We ran r²SCAN on monoclinic Ti<sub>2</sub>CPb in C2/m and found that its lattice constant a is 5.588 Å, its lattice constant b is 3.221 Å, its lattice constant c is 7.239 Å, its density is 8.305 g/cm³, its mean distance to the nearest neighbour is 2.373 Å and its mean distance from Pb to its 12 nearest neighbours is 3.145 Å. Measurements on Ti2CPb (P63/mmc) find a density of 8.55 g/cm³ (theoretical density from lattice parameters). When a P-on-Se substitution in orthorhombic Cd<sub>3</sub>Se<sub>2</sub>Te in Imm2 (substitution level 1/10) is calculated with r²SCAN, the lattice constant a is 4.403 Å, the lattice constant b is 13.28 Å, the lattice constant c is 6.275 Å, the mean distance from the doped site to its 4 nearest neighbours is 2.502 Å and the change in volume per atom is -0.939 %. We ran r²SCAN on a W-on-Zr substitution (next to 4 Co and 3 Ni) in orthorhombic Zr<sub>4</sub>CoNi<sub>3</sub> in Pmm2 (substitution level 1/16) and found that its lattice constant a is 3.227 Å, its lattice constant b is 4.037 Å, its lattice constant c is 9.934 Å, its mean distance from the doped site to its 7 nearest neighbours is 2.563 Å and its change in volume per atom is -1.279 %. When a Fe-on-Al substitution in gahnite (ZnAl<sub>2</sub>O<sub>4</sub>) (substitution level 1/16) is calculated with HSE, the lattice constant a is 8.104 Å, the mean distance from the doped site to its 6 nearest neighbours is 2.007 Å and the change in volume per atom is 0.851 %. When an O-on-B substitution in orthorhombic Mn<sub>5</sub>B<sub>2</sub>Ge in Fmmm (substitution level 1/8) is calculated with r²SCAN, the lattice constant a is 7.964 Å, the lattice constant b is 8.225 Å, the lattice constant c is 10.68 Å, the mean distance from the doped site to its 9 nearest neighbours is 2.354 Å and the change in volume per atom is 2.011 %. We ran r²SCAN on tetragonal BaRuIrAs<sub>2</sub> in I-4m2 and found that its lattice constant a is 4.118 Å, its lattice constant c is 12.72 Å, its density is 8.932 g/cm³, its mean distance to the nearest neighbour is 2.641 Å and its shortest distance between two atoms is 2.434 Å. When a Cl-on-O substitution (next to 1 Ru) in 6H-perovskite Ba<sub>3</sub>CaRu<sub>2</sub>O<sub>9</sub> (substitution level 1/18) is calculated with GGA-PBEsol (remark: not the ground state), the lattice constant a is 5.891 Å, the lattice constant c is 14.62 Å, the mean distance from the doped site to its nearest neighbour is 2.343 Å and the change in volume per atom is 4.160 %. We ran r²SCAN on Ti4InGeC2 in P-6m2 and found that its lattice constant a is 3.110 Å and its lattice constant c is 13.52 Å. We ran r²SCAN on P substituting for As in Pb2AsI in R3m (1 in 7) and found that its lattice constant a is 4.363 Å, its lattice constant c is 24.54 Å, its mean distance from the doped site to its 6 nearest neighbours is 2.921 Å and its change in volume per atom is -0.638 %. When monoclinic HgZn<sub>5</sub>Se<sub>3</sub>Te<sub>3</sub> in Cm is calculated with r²SCAN, the lattice constant a is 15.62 Å, the lattice constant b is 4.213 Å and the lattice constant c is 10.10 Å. We ran HSE on Rb4KF5 in Immm and found that its lattice constant a is 3.973 Å, its lattice constant b is 5.636 Å and its lattice constant c is 19.91 Å. We ran r²SCAN on Ge substituting for C (site 1 of 4) in SnSi7C8 in C2 (1 in 24) and found that its lattice constant a is 10.02 Å, its lattice constant b is 4.493 Å, its lattice constant c is 8.975 Å, its mean distance from the doped site to its 4 nearest neighbours is 2.202 Å and its change in volume per atom is 3.320 %. When monoclinic ScIn<sub>2</sub>GaN<sub>4</sub> in C2/m is calculated with r²SCAN, the lattice constant a is 10.57 Å, the lattice constant b is 3.197 Å, the lattice constant c is 5.544 Å, the density is 7.197 g/cm³, the mean distance to the nearest neighbour is 2.214 Å and the β of the conventional cell is 99.72 °. When a Ge-on-Ga substitution (site 3 of 3) in orthorhombic Ba<sub>2</sub>Pt<sub>3</sub>PdGa<sub>4</sub> in C222 (substitution level 1/12) is calculated with GGA-PBEsol, the lattice constant a is 6.272 Å, the lattice constant b is 6.369 Å, the lattice constant c is 10.23 Å, the mean distance from the doped site to its 5 nearest neighbours is 2.532 Å and the change in volume per atom is -0.022 %. When trigonal Hf<sub>2</sub>TiTe<sub>6</sub> in P-3m1 is calculated with r²SCAN+D3(BJ), the lattice constant a is 3.909 Å and the lattice constant c is 20.02 Å. When tetragonal Ta<sub>2</sub>Pd<sub>9</sub>Ni in P4/mmm is calculated with r²SCAN, the lattice constant a is 3.911 Å and the lattice constant c is 11.63 Å.